Calculated properties

formula  symmetry  system  theory  remark  result
Ta  No. 136  vacancy-trapped boron, the lowest of the inequivalent Ta sites, B next to 10 Ta  r2SCAN+rVV10 on rescaled r2SCAN geometries  not checked against measurements  vacancy trapping energy of interstitial boron neglecting zero-point energy (positive when trapping is favorable) 1.90 eV; B–vacancy binding energy (relative to interstitial B, positive for attraction, with r2SCAN ZPE correction) 1.96 eV
amorphous In-Ga-Zn oxide (In:Ga:Zn = 3:2:1)  -  O atom (bonded to 2 In and 2 Zn; to 2 In, 1 Ga and 2 Zn without the defect; 3.25 Å from the defect) at interstitial H (charge -1; as H on metal; nearest metals Zn at 1.8 Å, In at 1.8 Å, In at 2.7 Å, Zn at 3.3 Å and Zn at 3.3 Å)  LAK on r2SCAN geometries  such values missed their lab check; a learned potential made the glass; usually not the lowest form at this charge  C_Q(¹⁷O) 1.59 MHz
4H-SiC  -  N$_{C}$-C$_{Si}$ complex, 4H polytype, charge 0, Cs symmetry, atom: the defect's C, with 3 C as neighbours  r2SCAN  -  ω$_E$ (stiffest axis, all other atoms clamped) 788 cm⁻¹; single-atom vibrational frequency along the axis of intermediate stiffness with all other atoms frozen 786 cm⁻¹; lowest vibrational wavenumber from the single-atom partial Hessian (all other atoms frozen) 474 cm⁻¹
YAG (Al$_5$Y$_3$O$_{12}$)  No. 230  Au$_{Y}$ defect  DD-RSH-CAM  spin-orbit coupling matters here, and is left out; less sure for a partly filled d or f shell; the host's gap may be too wide  E(+1/0) - E$_{VBM}$ 2.04 eV; E$_{CBM}$ - E(+1/0) 6.04 eV; E(0/−1) - E$_{VBM}$ 3.36 eV; E$_{CBM}$ - E(0/−1) 4.72 eV; E(−1/−2) - E$_{VBM}$ 4.58 eV; E$_{CBM}$ - E(−1/−2) 3.50 eV
reaction ScCp3* → Sc(cyclo[CCHCHCHCH])Cp2* + H* on Al/Sc-terminated Al3Sc(111) precovered with 10.3 Sc per nm²  -  2.03 nm² cell  harmonic transition-state theory on RPBE//rev-vdW-DF2  the barrier may be far too high, as the top wasn't joined to the reactant; no saddle, as the path falls straight to the products; may be too fast, as any rise to the separated fragments isn't counted; further bonds break past the saddle  log₁₀ of the surface reaction probability per collision from the gas phase at 300 °C 0.0
SiH$_2$I$_2$/C54-TiSi$_2$(111) (Si termination, Br precoverage 8.8 nm⁻²)  -  1.36 nm² cell  rev-vdW-DF2  this method missed its lab check on clean surfaces; the surface itself rearranges; the layer rearranges into a lower form than its reference; the layer has a lower arrangement that the search missed; the search may have missed a lower arrangement of the layer; may include a further rebuilding of the surface; the layer is metastable  E$_{ad}$ (negative = bound) -0.42 eV
the aqueous equilibrium [Zr(H2PO4)(OH)(H2O)6]²⁺ + H3PO4 ⇌ [Zr(H2PO4)2(H2O)6]²⁺ + H2O  -  ligand, in any protonation state: phosphate  PBE0-D3(BJ)/SMD//B3LYP-D4 with no outer waters  not checked against measurements, and ωB97M-V/SMD's mean absolute error on binding constants is 9.3 log units  log_10 K (25 °C) 9.0
bixbyite In$_2$O$_3$  -  P$_{O}$ defect, charge +3, P relaxed off the site, like an interstitial beside a vacancy, no free-carrier scattering, 1e20 defects/cm³  r2SCAN + T-matrix and Boltzmann transport  this method missed its lab check on dopants that give free carriers; the defect's scattering is probably a little low  average inverse relaxation time for phonon-defect scattering at 0.5 THz (force-constant change ΔK only) 0.38 ns⁻¹; average inverse relaxation time for phonon-defect scattering at 1 THz (force-constant change ΔK only) 7.8 ns⁻¹; average inverse relaxation time for phonon-defect scattering at 1.5 THz (force-constant change ΔK only) 77 ns⁻¹; average inverse relaxation time for phonon-defect scattering at 2 THz (force-constant change ΔK only) 220 ns⁻¹; average inverse relaxation time for phonon-defect scattering at 3 THz (force-constant change ΔK only) 180 ns⁻¹; average inverse relaxation time for phonon-defect scattering at 4 THz (force-constant change ΔK only) 170 ns⁻¹
C  No. 194  graphitic structure, in shear on (10-10) along [-12-10], other stresses relaxed  r2SCAN+rVV10  past the first instability in r2SCAN+rVV10  C–C distance for the most elongated C–C neighbor pair under 35% shear strain 1.641 Å; C–C distance for the most elongated C–C neighbor pair under 38.5% shear strain 1.672 Å
α-cristobalite SiO$_2$(101) with a single-silanol density of 4.9 nm⁻²  -  band of the O-H stretch of weakly hydrogen-bonded OH bonded to Si (one mode per cell) at the reacting site before the step O-Ru(C5H5)* + H2O → O-Ru(OH)* + CpH (earlier: RuCp2 binds at O-H and loses Cp as CpH), 1.6 nm² cell  rev-vdW-DF2  -  mean bond length ⟨r⟩ of the stretching bonds 0.981 Å
defect complex V_O + 2 H near the heterointerface of an amorphous ZrO$_2$ film on amorphous Al$_2$O$_3$  -  0.1 Å into the amorphous Al2O3 from interface 1  r2SCAN  one site in one model; a metastable level in HSE06; the same calculation in HSE06 missed its lab check  E(+1/0) − E$_V$, with E$_V$ of amorphous ZrO$_2$ 2.06 eV
gas-phase dissociative electron attachment e⁻ + AsMe2(OiPr) → AsMe(OiPr) + CH3⁻  -  -  r2SCAN-D4//ωB97X-D3(BJ)  not checked against measurements  thermochemical threshold E$_{th}$(0 K) 2.57 eV
baddeleyite (ZrO$_2$)  -  Au$_{Zr}$ defect, net spin 1 μB at charge -4 and 0 μB at charge -5  DD-r2SCAN  it has rearranged away from the named sites; one charge is never the lowest (negative U); an unsure charge correction; such barriers missed their lab check, and real ones can be far lower  Marcus electron-capture barrier, q = -4 0.01 eV
GaN(0001), with NH2 on three in four of the top Ga atoms and NH3 on the rest  -  C atom (in C5HF6O2, which has no bond to the surface; bonded to H and 2 C) of reacted hexafluoroacetylacetone (enol) (split into C5HF6O2 (with no bond to the surface) and H (on N)), coverage 0.95 per nm²  PBEsol ΔSCF on r2SCAN+rVV10 geometries  its lab check passed, but had no case like this; the slab has an unscreened polarization field; the slab's own field lowers the top's lines by roughly 0.2 eV against the substrate's; other products may be lower  C 1s binding energy (referenced to the vacuum level of the adsorbate-free surface, calibrated to one measured line) 288.42 eV
complex of added fluorine and a trivalent carbon center (back-bonded to three Si) near the interface in SiO$_2$-covered 4H-SiC(11$\bar{2}$0)  -  0.9 Å into the 4H-SiC from interface 2  HISS  one site in one model; the site was built around H, so may be tight; a lower structure may be missing; not checked against measurements  energy released on binding a free F atom, with the defect in charge state 0 both before and after 3.01 eV; F binding energy E$_B$ w.r.t. the free atom in the p-type limit (E$_F$ at the VBM of 4H-SiC, positive means bound) 3.01 eV; F removal energy referenced to the free atom at E$_F$ = (E$_c$ + E$_v$)/2 of 4H-SiC (positive if bound) 3.01 eV
bare AlN(10-10)  -  C atom (bonded to O and Mo; C-O 1.14 Å, C-Mo 2.06 Å; one of 2 alike) of intact adsorbed Mo(CO)6, coverage 1.08 per nm²  r2SCAN ΔSCF on r2SCAN+rVV10 geometries  its lab check passed, but had no case like this; a bond of the surface opens  C 1s binding energy (referenced to the vacuum level of the adsorbate-free surface, calibrated to one measured line) 290.67 eV
alpha-Al2O3  R-3c  La on Al's site next to Si on Al's site, charge -1, atom: Si with 3 O at 1.69 to 1.72 Å, part of the defect  r2SCAN ΔSCF  such values missed their lab check; the frozen core may make Si's shifts 10 to 20% too large  ΔE$_B$(Si 2p) relative to Si_Al (q = +1) -3.63 eV; initial-state component of the Si 2p XPS chemical shift, referenced to silicon substituting for aluminum in the +1 charge state -3.55 eV; final-state component of the Si 2p CLS (vs. Si_Al with q = +1) -0.08 eV
HfO$_2$  No. 29  Ti$_{Hf}$-F$_{O}$ complex, charge +2, spin 1/2, on the O site with 3 Hf at a mean 2.10 Å, about C1 symmetry  DD-PBE0 on HSE06 geometries  the electron may be partly the host's own  spin population summed over all F atoms 0.00 electrons; spin population summed over all Hf atoms -0.02 electrons; spin population summed over all O atoms 1.05 electrons; spin population summed over all Ti atoms -0.04 electrons
MgO  No. 225  Sc$_{Mg}$-Sc$_{Mg}$ complex, charge 0, spin 1, about D2h symmetry, nucleus: O with 5 Mg at 2.07 to 2.12 Å and 1 Sc at 2.25 Å, 2.25 Å from the atom with the most spin, mean of 4 alike  DD-PBE0 on HSE06 geometries  -  isotropic hyperfine parameter a for ¹⁷O 0.19 MHz; axial component of the ¹⁷O hyperfine tensor, (A∥ − A$_{iso}$)/2 -0.53 MHz; ∫(ρ↑ − ρ↓) dV over the atom's Voronoi cell 0.018 electrons
isolated Pt adatom on Rh(111) under 1.5% biaxial tensile strain  -  -  transition-state theory on r2SCAN+rVV10 with PBEsol's prefactor  not checked against measurements; the slab's magnetism may be an artefact  k$_{hop}$ per path along the easiest direction (T = 25 °C) 8.2e+08 s⁻¹; k$_{hop}$ per path along the easiest direction (T = 100 °C) 3.7e+09 s⁻¹; k$_{hop}$ per path along the easiest direction (T = 250 °C) 2e+10 s⁻¹; k$_{hop}$ per path along the easiest direction (T = 400 °C) 5.3e+10 s⁻¹
amorphous InGaZnO4 with 6.9 OH per nm²  -  Zr atom (in Cl2Zr; bonded to 2 Cl, and to 3 O of the surface) of the adsorbed product of the step O-H* + O-ZrCl3* → (O)2ZrCl2* + HCl (earlier: ZrCl4 binds at O-H and loses Cl as HCl), coverage 0.86 per nm²  HSE06 ΔSCF on r2SCAN+rVV10 geometries  its lab check passed, but had no case like this; one small patch, and a learned potential made the glass; the surface is metastable, as it has a lower form; its calibration, in a metal, may not carry over; the product may have lower forms; less sure for a transition metal in a compound  Zr 3d5/2 binding energy (referenced to the vacuum level of the adsorbate-free surface, calibrated to one measured line) 185.91 eV
ZrHfO$_4$  No. 7  Sc$_{Hf}$-Al$_{Zr}$ complex, polar orthorhombic phase, Hf and Zr in alternate (001) planes, charge -1, spin 1/2, about C1 symmetry, nucleus: Sc with 7 O at 2.04 to 2.41 Å, part of the defect, 2.41 Å from the atom with the most spin  HSE06  transition-metal guests' couplings missed their lab check; this charge is never the stable one  ⁴⁵Sc HFC principal component A$_{ii}$ (smallest by absolute value) -2.95 MHz; scandium-45 principal hyperfine parameter of second-largest magnitude -5.68 MHz; largest-magnitude principal value of the ⁴⁵Sc hyperfine tensor -5.88 MHz; core-polarization contribution to the ⁴⁵Sc isotropic hyperfine coupling constant 0.62 MHz
β-Ga2O3  C2/m  Sn on Ga's site next to a vacancy of Ga, charge -1, spin 1/2, on the Ga site with 4 O at a mean 1.84 Å and the Ga site with 4 O at a mean 1.84 Å, about Cs symmetry, nucleus: Ga with 4 O at 1.83 to 1.86 Å, 3.27 Å from the atom with the most spin, mean of 2 alike  HSE06  this charge is never the stable one  ⁶⁹Ga nuclear quadrupole coupling eQV_zz/h 13.6 MHz; η$_Q$ 0.67; ∫(ρ↑ − ρ↓) dV over the atom's Voronoi cell -0.001 electrons
hydroxylated (0001) surface of hexagonal La$_2$O$_3$ with 10.0 OH groups per nm²  -  reaction OH* + aniline → NHPh* + H2O (surface group's replacement), 1.20 nm² cell  r2SCAN+rVV10  the product isn't quite the equation's  zero-point energy correction to the reaction energy from the separated reactants to the separated products -0.09 eV
amorphous Ga-Zn oxide (Ga:Zn = 1:1)  -  Ga atom (bonded to 5 O at 1.85 to 2.02 Å), defect-free, quenched sample 6  LAK on r2SCAN geometries  such values missed their lab check; a learned potential made the glass  C_Q(⁷¹Ga) -2.1 MHz
clean (110) face of rutile GeO$_2$  -  recoil ejection of Ge from the surface, kick along the outward normal to the Ge atom, which has 5 Ge-O bonds to the surface and lies 1.48 Å below the highest atom, 1.07 nm² cell at 0 K  r2SCAN  not checked against measurements  unrelaxed removal energy of neutral Ge (all atoms fixed) 15.12 eV
surface reaction Ir(hfac)(CO)$_2$* -> Ir(hfac)(CO)* + CO* over the (211) facet of Ir precovered with 2.2 Si per nm²  -  1.82 nm² cell, hfac: hexafluoroacetylacetonate  RPBE//rev-vdW-DF2  -  intrinsic activation energy of the surface step, from the adsorbed reactant 0.15 eV; apparent activation barrier, referenced to the gas-phase reactant -0.67 eV
the reaction 13 Al(CH3CH(CH2)CH3)3(g) + 9 Cu(P(CH3)3)Cp(g) → Cu9Al4(s) + 9 Al(CH3CH(CH2)CH3)2Cp(g) + 21 CH3C(CH2)CH3(g) + 9 P(CH3)3(g) + 21/2 H2(g)  -  -  CCSD(T) with measured sublimation enthalpies and rev-vdW-DF2's formation energy of the solid  -  reaction enthalpy at 298 K 10.22 eV
HO$_2$⁻-mediated Ge–Ge bond oxidation of the Ge model cluster GeH$_2$(GeH$_3$)–GeH$_3$ in water  -  1 further explicit water, etchant at 1 mol/L, one-step oxidation  r2SCAN-D4/SMD//B3LYP-D4  this method missed its lab check; with so few waters the separated reactants lie too high, so the etchant seems too reactive  reactant-complex free energy at 25 °C, referenced to the free reactants 26.8 kJ mol⁻¹; ΔG‡ (separated-reactant reference), 2 Ge-O bonds form while Ge-Ge and O-O break, 25 °C 70.7 kJ mol⁻¹; G(product complex) − G(separated reactants) at 25 °C -319.9 kJ mol⁻¹
substitutional S on the Se site in a freestanding puckered GeSe monolayer  -  -  r2SCAN+rVV10  not checked against measurements  neutral formation energy from α-S and solid Se -0.13 eV
zinc-blende InP  No. 216  P$_{In}$-N$_{P}$ complex, in its lowest form at each charge  HSE06  the pair may not be bound  E(+2/0) - E$_{VBM}$ 0.63 eV; pressure derivative of the (+2/0) level position above the valence-band maximum 1 meV/GPa; pressure derivative of the (+2/0) level depth below the conduction-band minimum 87 meV/GPa
c-BN  -  Gd$_{B}$ defect, with the pure elements as reservoirs  HSE06  the guest's 4f shell is frozen; not checked against measurements  E$_f$(q = +1, E$_F$ = E$_{VBM}$) 10.55 eV